Task: estimate the r²SCAN result for antipovite (Cu5O2(PO4)2).
Answer: elastic constant (C11) 94.8 GPa, elastic constant (C12) 62.1 GPa, elastic constant (C13) 57.0 GPa, elastic constant (C22) 205 GPa, elastic constant (C23) 77.7 GPa and elastic constant (C33) 165 GPa

Q: What does r2SCAN+U give for Ba4Co6F19 in C2?
A: The elastic constant (C44) is 26.9 GPa, the elastic constant (C55) is 32.8 GPa, the elastic constant (C66) is 28.0 GPa, the elastic constant (C15) is -1.1 GPa, the elastic constant (C25) is -1.1 GPa and the elastic constant (C35) is -1.6 GPa.

Task: estimate the r2SCAN+U result for Bi2ZnCrO6 in Cm.
Answer: elastic constant (C44) 38.1 GPa, elastic constant (C55) 39.5 GPa, elastic constant (C66) 86.1 GPa, elastic constant (C15) -12.0 GPa, elastic constant (C25) -6.2 GPa and elastic constant (C35) 10.9 GPa

Q: What does r²SCAN give for Ca3Ni2Cu2P4 in No. 164?
A: The elastic constant (C11) is 186 GPa, the elastic constant (C12) is 69.2 GPa, the elastic constant (C13) is 43.3 GPa, the elastic constant (C33) is 142 GPa, the elastic constant (C44) is 51.0 GPa and the elastic constant (C14) is 4.9 GPa.

Task: estimate the r²SCAN result for KHoP4O12 in C2/c.
Answer: elastic constant (C46) 8.3 GPa

Task: estimate the r2SCAN+rVV10 result for La4SnSe3 in No. 139.
Answer: elastic constant (C11) 163 GPa, elastic constant (C12) 17.2 GPa, elastic constant (C13) 17.4 GPa, elastic constant (C33) 169 GPa, elastic constant (C44) 21.7 GPa and elastic constant (C66) 22.8 GPa

Q: What does r²SCAN give for Ti8GaGe2 in No. 12?
A: The elastic constant (C44) is 91.5 GPa, the elastic constant (C55) is 42.6 GPa, the elastic constant (C66) is 100 GPa, the elastic constant (C15) is 5.1 GPa, the elastic constant (C25) is 24.6 GPa and the elastic constant (C35) is -16.6 GPa.

Task: estimate the r2SCAN+rVV10 result for SrYAuSe3 in No. 11.
Answer: elastic constant (C44) 25.1 GPa, elastic constant (C55) 20.4 GPa, elastic constant (C66) 43.5 GPa, elastic constant (C15) -5.5 GPa, elastic constant (C25) 2.4 GPa and elastic constant (C35) 2.6 GPa

Task: estimate the r2SCAN+rVV10 result for K3BiSe3 in No. 198.
Answer: elastic constant (C11) 32.8 GPa, elastic constant (C12) 8.6 GPa and elastic constant (C44) 8.7 GPa

Task: estimate the r2SCAN+rVV10 result for La4AsP2S in No. 74.
Answer: elastic constant (C44) 33.6 GPa, elastic constant (C55) 33.4 GPa and elastic constant (C66) 77.3 GPa

Task: estimate the r²SCAN result for Pd2Cu2Ag2Au in No. 12.
Answer: elastic constant (C44) 50.9 GPa, elastic constant (C55) 32.1 GPa, elastic constant (C66) 62.7 GPa, elastic constant (C15) -21.0 GPa, elastic constant (C25) 3.9 GPa and elastic constant (C35) 20.7 GPa

Q: What does r²SCAN give for CaPtIn5 in No. 123?
A: The elastic constant (C11) is 115 GPa, the elastic constant (C12) is 32.1 GPa, the elastic constant (C13) is 42.0 GPa, the elastic constant (C33) is 95.9 GPa, the elastic constant (C44) is 21.5 GPa and the elastic constant (C66) is 25.8 GPa.